Calculated properties

Calculations on tetragonal Ba₂O₆TiZr (space group P4/mmm) with r2SCAN+rVV10 (remark: doubtful) yield a hole mass (harmonic mean over directions) of 1.345 m_e.

Calculations on monoclinic N₄PbSi₂ (space group Cc) with GGA-PBE yield a hole mass (harmonic mean over directions) of 1.260 m_e.

Calculations on monoclinic SSe₄Sn₈Te₃ (space group Pm) with rev-vdW-DF2 yield a hole mass (harmonic mean over directions) of 0.317 m_e.

Calculations on rhombohedral KLiNb₂O₆ (space group R3) (in the LiAgNb₂O₆ lattice) with WC (remark: doubtful) yield a hole mass (harmonic mean over directions) of 5.518 m_e.

Calculations on LaBiAl2O6 (space group I-42m) with GGA-PBE (remark: doubtful) yield a hole mass (harmonic mean over directions) of 1.380 m_e.

With GGA-PBEsol, we obtain for Ca4PSbO (space group Cmcm) (Amm2 order with 78% unlike pairs) a hole mass (harmonic mean over directions) of 0.289 m_e and an energy relative to the I4mm order of 16.50 meV/atom.

Calculations on KBiGe2O6 (space group I-42m) with r²SCAN (remark: doubtful) yield a hole mass (harmonic mean over directions) of 1.327 m_e.

Calculations on a 2D sheet of Cu₂S₂Se₂W (+1.6% equibiaxial in-plane strain) with GGA-PBE yield a hole mass (harmonic mean over directions) of 0.540 m_e.

With GGA-PBEsol, we obtain for MgZn2O3 (space group R3) a hole mass (harmonic mean over directions) of 0.692 m_e.

Calculations on tetragonal MgPb₂SeTe₂ (space group I4mm) with r²SCAN yield a hole mass (harmonic mean over directions) of 0.261 m_e.

Calculations on tetragonal BiCl₅Li₂ (space group I4/m) with AM05 yield a hole mass (harmonic mean over directions) of 0.804 m_e.

With GGA-PBE, we obtain for tetragonal BaMgMoO₈W (space group I4̄) (remark: doubtful) a hole mass (harmonic mean over directions) of 1.977 m_e.